HSE06 hybrid DFT run on B₂AsP (space group P4̄m2), P-on-B antisite defect (P_B) finished: transition level above valence band (+2/+1) = 1.02 eV, transition level below conduction band (+2/+1) = 0.79 eV, transition level above valence band (+1/0) = 1.53 eV, transition level below conduction band (+1/0) = 0.27 eV
HSE06 hybrid DFT run on K₃OI (space group Pm3̄m), K self-interstitial (Kᵢ) finished: transition level above valence band (+1/0) = 2.30 eV, transition level below conduction band (+1/0) = 0.08 eV
r2SCAN+rVV10 with HSE06 band edges run on Ba2Sr3As4 (space group P21/c), As vacancy, site 4e at 0.0 0.11 0.61, in the growth that favours it most (remark: further charges may be stable) finished: formation energy with Fermi level in mid gap = 0.63 eV
r2SCAN+rVV10 with HSE06 band edges run on NbSeCl₃ (space group P2/c), H in an interstitial position (Hᵢ) finished: zero phonon line (electron capture at charge +1) = 0.97 eV, relaxation energy (electron capture at charge +1) = 0.23 eV, mean phonon energy (electron capture at charge +1) = 32 meV, lower bound on the Huang Rhys factor (electron capture at charge +1) = 7.3, classical barrier to nonradiative capture (electron capture at charge +1) = 0.58 eV, emission peak if radiative (electron capture at charge +1) = 0.74 eV
HSE06 hybrid DFT run on Cs2NaCrF6 (space group R-3m), (0001) surface, ending in half a plane of Na over CsF3, from the bulk band edges finished: ionization energy = 4.95 eV
DD-RSH-CAM run on calcite-type ScBO₃ (space group R3̄c), vacancy on the O sublattice (V_O) (remark: further charges may be stable) finished: transition level above valence band (+2/+1) = 4.82 eV, transition level below conduction band (+2/+1) = 3.56 eV, transition level above valence band (+1/0) = 4.87 eV, transition level below conduction band (+1/0) = 3.51 eV, transition level above valence band (0/-1) = 7.37 eV, transition level below conduction band (0/-1) = 1.01 eV
r2SCAN+rVV10 with HSE06 band edges run on Sn2TeS3 (space group C2/m), S vacancy, site 8j at 0.22 0.25 0.67, in the growth that favours it most (remark: further charges may be stable) finished: formation energy with Fermi level at valence band top (charge +2) = -0.39 eV, formation energy with Fermi level at valence band top (charge +1) = 0.29 eV, formation energy with Fermi level at valence band top (charge 0) = 1.12 eV
r2SCAN+rVV10 with HSE06 band edges run on rock salt BaS (space group Fm3̄m), F incorporated on the S sublattice (F_S) finished: transition level above valence band (+1/0) = 3.08 eV, transition level below conduction band (+1/0) = 0.04 eV
PBE0 run on ZnGaInO₄ (space group P2/m), Li–vacancy defect pair (Li_Zn–V_Ga), atomically ordered alloy (remark: the host may rearrange around Li_Zn–v_Ga(-1); Li_Zn–v_Ga(-3) can rearrange into a lower defect; Li_Zn–v_Ga can rearrange into a lower defect) finished: transition level above valence band (-1/-3) = 2.45 eV
r2SCAN meta-GGA run on BeZnSe₂ (space group P4̄m2), (001) surface plane, terminated by half a plane of Be over Se finished: outer atoms move out from slab middle (Be) = -1.11 Å
r2SCAN meta-GGA run on ZrNi₂Sb (space group P6₃/mmc), (0001) surface plane, terminated by half a plane of Ni over Sb finished: work function = 4.45 eV
HSE06 hybrid DFT run on CuAu-I ordered GaInAs₂ (space group P4̄m2), Si–vacancy defect pair (Si_In–V_As), atomically ordered alloy (remark: the host may rearrange around Si_In–v_As(0)) finished: binding energy (positive if they attract) (Fermi level at the conduction band's bottom) = -0.33 eV, binding energy (positive if they attract) (between neutral defects) = -0.33 eV